Simulation summary

Task: estimate the BEEF-vdW result for orthorhombic Y2FeC4 (yttrium iron carbide) (space group #72).
Answer: density of states within about 0.4 eV of the Fermi level 0.211 states/eV per atom

Q: What does PBEsol+DMFT give for a neutral vanadium vacancy defect (Va_V) in monoclinic Hf2NbVN4 (hafnium niobium vanadium nitride) (space group #8) (calculated in a cell of 32 atoms)?
A: The largest lasting moment of a d shell in the paramagnet is 0.494 μB and the largest instantaneous moment of a d shell is 1.791 μB.

Q: What does PET-OMat-S (machine-learned potential) give for tetragonal intermetallic Co3RuCu2Al6 (space group #107)?
A: The transverse speed of sound in a polycrystal is 3.489 km/s and the elastic Debye temperature is 498.7 K.

Q: What does DD-r²SCANH give for a cadmium-on-magnesium substitution (Cd_Mg) in trigonal SrMg2F6 (strontium magnesium fluoride) (space group #162) (1 of 6 replaced)?
A: The calculated widest gap near the Fermi level is 11.67 eV and the calculated gap between filled and empty levels is 11.67 eV.

Q: What does HSEsol give for monoclinic AgCdCuSiTe4 (space group #5)?
A: The calculated band gap is 1.09 eV.

Q: What does r²SCAN give for monoclinic intermetallic Hf2CoNi6 (001) (space group #12) (11.9 Å thick)?
A: The work function is 4.87 eV.

Task: estimate the GGA-PBEsol result for tetragonal intermetallic Ni8Al (001) (space group #139) (3.5 Å thick).
Answer: density of states within about 0.2 eV of the Fermi level 1.666 states/eV per atom, spin polarisation near the Fermi level -71.83 % and largest spin moment on one atom 0.571 μB

Task: estimate the AM05 result for RhPd3Au5 (space group Imm2) (remark: doubtful: it includes the strain energy of another functional's geometry).
Answer: energy of mixing from RhPd8 and RhAu8 in the I4/mmm structure -32.60 meV/atom

Q: What does r²SCAN give for a neutral ruthenium vacancy defect (Vac_Ru) in cubic intermetallic RuIr3 (space group #221) (calculated in a cell of 32 atoms)?
A: The mean outward shift of the defect site's first shell of neighbours is -0.006 Å and the largest shift of a host atom is 0.006 Å.

Q: What does HSE12 give for a palladium-on-gold substitution (Pd_Au) in rhombohedral intermetallic Ni2AuSn4 (space group #166) (1 of 4 replaced)?
A: The density of states within about 0.4 eV of the Fermi level is 0.262 states/eV per atom.

Q: What does GGA-PBEsol give for orthorhombic intermetallic YScPd (space group #62)?
A: The elastic Debye temperature is 235.3 K.

Task: estimate the r²SCAN result for monoclinic Ca2GePt2Si (space group #4).
Answer: density of states within about 0.4 eV of the Fermi level 0.261 states/eV per atom, shear modulus (Hill average) 17.64 GPa, Young's modulus (Hill average) 49.56 GPa, energy of mixing from CaPtSi and CaPtGe in the P213 structure -3.927 meV/atom, Poisson's ratio (Hill average) 0.405 and longitudinal speed of sound in a polycrystal 3.905 km/s

Q: What does GGA-PBEsol give for a platinum-on-gold substitution (Pt_Au) in A15 AuV3 (1 of 8 replaced) (remark: doubtful: the cells may be in different spin or electronic states, so their differences needn't come from the stated change)?
A: The density of states within about 0.4 eV of the Fermi level is 1.363 states/eV per atom and the net spin moment of the cell is 3.322 μB.

Task: estimate the HSE12s result for monoclinic intermetallic Fe4Pt3Pd2 (100) (space group #12) (8.0 Å thick).
Answer: work function 4.39 eV

Q: What does LDA give for MnP-type nickel monosilicide (001) (5.5 Å thick)?
A: The density of states within about 0.2 eV of the Fermi level is 0.589 states/eV per atom.

Q: What does r²SCAN+D3(BJ)-ATM give for a neutral zinc antisite on the gold site (Zn_Au) (8-fold site) in hexagonal intermetallic SrAu4Zn6 (space group #187) (33-atom supercell, referenced to the pure elements)?
A: The formation energy is 0.65 eV.

Task: estimate the HSE result for orthorhombic intermetallic Zr2TiIr2In3 (010) (space group #38) (6.4 Å thick).
Answer: calculated band gap 0.00 eV

Q: What does HSE give for orthorhombic lanthanum cobaltite (100) (space group #62) (10.6 Å thick) (remark: doubtful: it includes the strain energy of another functional's geometry)?
A: The surface energy is 1.16 J/m².

Task: estimate the GGA-PBEsol result for Sr2IrCdIn (space group Cm).
Answer: calculated band gap 0.00 eV

Q: What does HISS give for tetragonal ClCuIO2Sr2 (100) (space group #107) (4.0 Å thick)?
A: The density of states within about 0.2 eV of the Fermi level is 0.112 states/eV per atom.

Q: What does r²SCAN give for W substituting for Bi in YCd2BiO6 (space group R3) (1 in 4)?
A: The lattice constant a is 5.682 Å, the lattice constant c is 14.84 Å, the mean distance from the doped site to its 6 nearest neighbours is 1.947 Å and the change in volume per atom is -0.559 %.

Q: What does HSE give for La6AgGa (space group I4/mmm)?
A: The density of states within about 0.2 eV of the Fermi level is 0.972 states/eV per atom.

Task: estimate the PET-OMat-S (machine-learned potential) result for tetragonal AsB2P (110) (space group #122) (6.6 Å thick).
Answer: surface energy 1.67 J/m²

Q: What does LDA give for a neutral Al vacancy in AlBN2 (space group P-4m2) (32-atom cell)?
A: The calculated gap between filled and empty levels is 0.000 eV.